Computed values

Calculations on the (010) surface of CsB2AsO6 in Pna21 with r²SCAN yield an E_surf of 0.3 J m⁻².
Calculations on Sc₆Sb₂SeBr₆ in P3̄1m, #162 with r²SCAN yield a bulk modulus B0 of 21 GPa.
Calculations on Pb₃Hf₂S₇ in Cmc2₁, #36 with r2SCAN+rVV10 yield a magnetic moment of 0.0 Bohr magnetons per atom.
With r2SCAN+U, we obtain for ZnV₂WO₆ in R3, #146 a computed minimum direct energy gap of 0.94 eV.
With r²SCAN, we obtain for Li₂Ba₄SrGa₂P₄H₂S₂ in Pm, #6 a formation enthalpy of -1.2 eV/atom.
Calculations on PbBiTe₂ in R3̄m, #166 with r2SCAN+rVV10, from the Fermi surface yield an average plasma frequency ωp of 6.47 eV.
With Boltzmann equation in the hybrid HSE06, we obtain for Cs₇Cu₇O₁₂(O₂)₂ in C2/m, #12 (temperature: 300) a direction-averaged lattice thermal conductivity κ_lat at 300 K from the HSE06 phonon BTE of 0.58 W/(m·K), a lattice contribution to the thermal conductivity at 300 K, minimized over direction (Boltzmann equation, HSE06 hybrid functional) of 0.49 W/(m·K), a max-to-min anisotropy ratio of the phonon thermal conductivity at 300 K from HSE06 BTE calculations of 1.43, a mean relative phonon linewidth at 300 K (BTE, HSE06) of 6.60 % and a HSE06 BTE fraction of phonon thermal conductivity arising from intermode tunneling at 300 K of 41.42 %.
With r²SCAN, we obtain for CuMg₂AlS₄ in Pmn2₁, #31 a max. k_t² of 2.1 %, a maximum longitudinal piezoelectric strain coefficient of 5.8 pC/N, a maximum longitudinal piezoelectric stress coefficient of 0.41 C/m2, a maximum e31,f of 0.40 C/m2, a maximum longitudinal piezoelectric voltage coefficient of 85.2 mV m/N and a max. harvester FoM e31,f²/ε of 2.5 GPa.
Calculations on CsZr2Ti3NbO13 in P-1 with r2SCANh yield a computed minimum direct energy gap of 4.72 eV, a ρ_calc of 3.60 g cm⁻³ and an E_compound − E_competing phases of 78 meV/atom.
With HSE06, we obtain for Ac₃NbO₇ in Cmm2, #35 a computed minimum direct energy gap of 4.90 eV.
Calculations on MgBeO₂ in I4̄2d, #122 with r²SCAN yield a magnetic moment of 0.0 Bohr magnetons per atom.
With r2SCAN+U, we obtain for LiNiCr(PO₄)₂ in Pmma, #51 a bulk modulus B0 of 127 GPa.